Computed values

DFT-HSE06 run on BaCd2P2 (P-3m1) finished: valence-band Nv*K* at the HSE06 level = 1.1, minimum effective mass of holes over all directions at the HSE06 level = 0.39 mₑ, HSE06-calculated hole mass mh along the highest-mass direction = 0.68 mₑ, HSE06 minimum direct VB1–VB2 splitting near the VBM = 0.04 eV, assured HSE06 complexity factor for holes = 1.1, assured HSE06 hole DOS effective mass = 0.49 mₑ
DFT-HSE06 run on Cd3TeS2 (Fdd2) finished: valence-band Nv*K* at the HSE06 level = 0.9, minimum effective mass of holes over all directions at the HSE06 level = 0.61 mₑ, HSE06-calculated hole mass mh along the highest-mass direction = 1.66 mₑ, HSE06 minimum direct VB1–VB2 splitting near the VBM = 0.04 eV, assured HSE06 complexity factor for holes = 0.9, assured HSE06 hole DOS effective mass = 0.77 mₑ